DFT results

CuCdAlTe3 (Cm) by HSEsol -> static permittivity 9.8
Ba4Nb2WO12 (R-3m) by r²SCANh -> static permittivity 42.4
Ba3Hf2O7 (I4/mmm) by DFT (r2SCAN) -> static permittivity 30.1
KSbS2 (P21/c) by r²SCAN+rVV10 -> static permittivity 19.4
Mg3IrO6 (R-3) by r²SCAN, with HSE06's ε∞ -> static permittivity 15.2
Cu2SiS3 (Cmc21) by B3LYP -> static permittivity 8.7
BiSiTe3 (P-31m) by r²SCAN+rVV10 -> static permittivity 25.8
Fe2V4O13 (P21/c) by r²SCAN+U, with HSE06's ε∞ -> static permittivity 11.5